DFT results

DFT (r2SCAN) gives Ti5Se4 (No. 87) an electrons per atom (filled shells, Ti 3d) of 3.0, a band centre from the Fermi level (filled shells, Ti 3d) of -1.81 eV, an electrons per atom (filled shells, Se 4p) of 4.6 and a band centre from the Fermi level (filled shells, Se 4p) of -4.69 eV.
DFT (r2SCAN) predicts that Zr2Fe3Co (No. 194) has a colour CIELAB (L*) of 82, a colour CIELAB (a*) of -1, a colour CIELAB (b*) of 5 and a colour CIELAB (C*) of 5.
DFT (r2SCAN) predicts that CuBF4 (P21/c) has a hole mass (along b) of 29 m_e and a hole mass (at 10° from the normal to the ab plane) of 33 m_e.
r²SCAN+U gives Fe2Ti3Nb(PO4)6 (No. 1) an elastic constant (C45) of -7.4 GPa, an elastic constant (C46) of -1.6 GPa and an elastic constant (C56) of 1.8 GPa.
hybrid DFT (HSE06) predicts that SrRhIrGe2 (No. 129) has a calculated band gap of 0.00 eV.
r²SCAN+rVV10 predicts that NaTlS3 (Cm) has a formation energy of -0.51 eV per atom.
DFT (r2SCAN) gives cubic nickel diarsenide a reflectance (450 nm) of 61 %, a reflectance (550 nm) of 61 %, a reflectance (633 nm) of 60 % and a reflectance (650 nm) of 60 %.
hybrid DFT (HSE06) gives SrEu(CN2)I2 (Cm) a calculated band gap of 3.20 eV.
DFT (r2SCAN) gives TiVIn2 (No. 123) a log moment slope with log volume of 1.28 and a hydrostatic bulk modulus of 91.6 GPa.
DFT (r2SCAN) predicts that Ba2Pd3 (Cmce) has a plasma frequency of 2.12 eV, a rms Fermi velocity of 4.39 ×10⁵ m/s, a resistivity times mean free path of 52.8 ×10⁻¹⁶ Ω m², a lowest plasma frequency of 1.67 eV, a highest plasma frequency of 2.40 eV and a resistivity times mean free path along best axis of 45.8 ×10⁻¹⁶ Ω m².
r²SCAN+rVV10 predicts that TaNSe (R-3m) has a bulk over shear modulus of 1.88, a longitudinal sound speed of 3.48 km/s, a transverse sound speed of 1.94 km/s, a mean sound speed of 2.16 km/s, a Debye temperature of 252 K and a minimum lattice thermal conductivity of 0.63 W/(m K).
r²SCAN+U+rVV10 predicts that RbNiInCl6 (No. 149) has a volume of 28.5 Å³ per atom.